[transition-state theory on ωB97M-V//r2SCAN+rVV10] OH-terminated amorphous HfO2 (6.7 OH nm⁻²), reaction [C3H7O]* + HfCl4 → Cl* + [C3H7O]HfCl3 at a full inhibitor layer of isopropanol (bound by iPrOH + OH* → C3H7O* + H2O; 5.0 per nm²), 1.19 nm² cell, gas at 10 Pa (remark: not checked against measurements; one patch of a glass that a learned potential made; other bonds change too; with estimated vibrations): common logarithm of k_des in s⁻¹ for the volatile product at 250 °C = 12.3
[r2SCAN+rVV10] clean TiN(100), reaction Hf(MeCp)2Me2 → Hf(MeCp)Me2* + MeCp* (Hf(MeCp)2Me2 = dimethylbis(methylcyclopentadienyl)hafnium), 1.78 nm² cell (remark: not checked against measurements): reaction energy from the separated reactants to the adsorbed products = -0.93 eV
[r2SCAN+rVV10] SiOCH model surface of methylated a-SiO2 (2.8 Si-CH3/nm², 1.4 OH/nm²), reaction O-H* + AlHMe2 → O-AlHMe* + CH4 (AlHMe2 = hydridodimethylaluminium) at a full inhibitor layer of (dimethylamino)trimethylsilane (bound by SiMe3(NMe2) + H* → SiC3H9* + C2H7N; 0.7 per nm²), 1.45 nm² cell (remark: not checked against measurements; one patch of a glass that a learned potential made; the slab may have a lower form): E_TS − E(separated reactants) = 0.55 eV, surface reaction barrier starting from the adsorbed state = 1.44 eV, inhibitor-induced shift in transition-state energy (inhibited minus uninhibited surface, each at its best site) = 1.16 eV, reaction energy from the separated reactants to the adsorbed products = -1.58 eV, reaction energy between isolated reactants and isolated products = -1.24 eV